Simulation summary

When AlRuMnV (P4mm) is calculated with r2SCAN meta-GGA, the C_abs/V of a small sphere in water (400–700 nm) is 9.5 μm²/μm³ and the C_abs/V of a small sphere in water (700–1350 nm) is 3.5 μm²/μm³.
When Sn2In3Rh6B2 (P-62m) is calculated with r2SCAN meta-GGA, the C_abs/V of a small sphere in water (400–700 nm) is 16 μm²/μm³ and the C_abs/V of a small sphere in water (700–1350 nm) is 6.6 μm²/μm³.
We ran r2SCAN meta-GGA on SnIn2PtBa (I4mm) and found that its C_abs/V of a small sphere in water (400–700 nm) is 19 μm²/μm³ and its C_abs/V of a small sphere in water (700–1350 nm) is 6.6 μm²/μm³.
We ran r2SCAN meta-GGA on SnCa2Ge (Amm2) and found that its C_abs/V of a small sphere in water (400–700 nm) is 9.8 μm²/μm³ and its C_abs/V of a small sphere in water (700–1350 nm) is 4.8 μm²/μm³.
When Al6CrTi (P4/mmm) is calculated with r2SCAN meta-GGA, the C_abs/V of a small sphere in water (400–700 nm) is 12 μm²/μm³ and the C_abs/V of a small sphere in water (700–1350 nm) is 4.4 μm²/μm³.
We ran r2SCAN meta-GGA on Ba3Bi2InO9 (P-3m1) and found that its C_abs/V of a small sphere in water (400–700 nm) is 7.3 μm²/μm³ and its C_abs/V of a small sphere in water (700–1350 nm) is 17 μm²/μm³.
We ran r2SCAN meta-GGA on Mo6Ta2Ti (P-31m) and found that its C_abs/V of a small sphere in water (400–700 nm) is 10 μm²/μm³ and its C_abs/V of a small sphere in water (700–1350 nm) is 3.7 μm²/μm³.
We ran r2SCAN meta-GGA on CeNi4Al (Cmmm) and found that its C_abs/V of a small sphere in water (400–700 nm) is 16 μm²/μm³ and its C_abs/V of a small sphere in water (700–1350 nm) is 3.6 μm²/μm³.
We ran r2SCAN meta-GGA on Ta3Nb2Au2 (P-1) and found that its C_abs/V of a small sphere in water (400–700 nm) is 13 μm²/μm³ and its C_abs/V of a small sphere in water (700–1350 nm) is 3.4 μm²/μm³.
When InPd3Ba2 (R-3m) is calculated with r2SCAN meta-GGA, the C_abs/V of a small sphere in water (400–700 nm) is 22 μm²/μm³ and the C_abs/V of a small sphere in water (700–1350 nm) is 7.5 μm²/μm³.
When AlIr4B3 (Pmmm) is calculated with r2SCAN meta-GGA, the C_abs/V of a small sphere in water (400–700 nm) is 11 μm²/μm³ and the C_abs/V of a small sphere in water (700–1350 nm) is 7.9 μm²/μm³.
When FeH3 (Pm-3m) is calculated with r2SCAN meta-GGA, the C_abs/V of a small sphere in water (400–700 nm) is 18 μm²/μm³ and the C_abs/V of a small sphere in water (700–1350 nm) is 7.2 μm²/μm³.
We ran r2SCAN meta-GGA on ZnGa7 (Fm-3m) and found that its C_abs/V of a small sphere in water (400–700 nm) is 1.7 μm²/μm³ and its C_abs/V of a small sphere in water (700–1350 nm) is 0.57 μm²/μm³.
We ran r2SCAN meta-GGA on Pt8Ge (I4/mmm) and found that its C_abs/V of a small sphere in water (400–700 nm) is 12 μm²/μm³ and its C_abs/V of a small sphere in water (700–1350 nm) is 3.3 μm²/μm³.
We ran r2SCAN meta-GGA on ZnNi2Hf (P6_3/mmc) and found that its C_abs/V of a small sphere in water (400–700 nm) is 19 μm²/μm³ and its C_abs/V of a small sphere in water (700–1350 nm) is 5.6 μm²/μm³.
When Ni2Y2LaB2N3 (I4/mmm) is calculated with r2SCAN meta-GGA, the C_abs/V of a small sphere in water (400–700 nm) is 15 μm²/μm³ and the C_abs/V of a small sphere in water (700–1350 nm) is 14 μm²/μm³.